## Ba3ZrTi2O9 [Amm2], +1% biaxial strain in the (001) plane
LAK results
mean electron mass: 0.80 m_e

## AgAlSiTe4 [I-4]
GGA-PBEsol results
mean electron mass: 0.39 m_e

## SrHfS3 [Cmcm]
r²SCAN results
mean electron mass: 0.34 m_e

## C4O2Se4 [P21/c]
PBEsol+D3(BJ) results
mean electron mass: 3.72 m_e

## C34H44 [P-1], at 0.5 GPa
BEEF-vdW results
mean electron mass: 4.70 m_e

## AgAlSnS4 [C2]
GGA-PBEsol results
mean electron mass: 0.25 m_e

## Hf2PtS2Se4 [Cm], -1% axial strain in the [001] direction
rev-vdW-DF2 results
mean electron mass: 1.35 m_e

## SrCa2N2 [P-3m1]
LAK results
mean electron mass: 0.28 m_e

## h-BN [P63/mmc], -1.2% uniaxial strain along [1-100]
rSCAN results
mean electron mass: 0.54 m_e

## MgPb3Se2Te2 [R3m]
GGA-PBEsol results
mean electron mass: 0.20 m_e

## monoclinic ZrO2 [P21/c], +1.5% [010]/[100] shear strain
HSE results
mean electron mass: 1.57 m_e

## GaAlO3 [P2/m]
r²SCAN results
mean electron mass: 0.41 m_e

## Ga4Al3N7 [R3m]
HSE results
mean electron mass: 0.35 m_e

## C10H8 [P21/c], under 1 GPa pressure
rVV10 results
mean electron mass: 2.99 m_e

## SnHgZn2S4 [I-42m], -3% equibiaxial strain in (001)
TASK results
remark: doubtful
mean electron mass: 0.73 m_e

## Ga2SeS, sheet
GGA-PBEsol results
remark: doubtful
mean electron mass: 0.19 m_e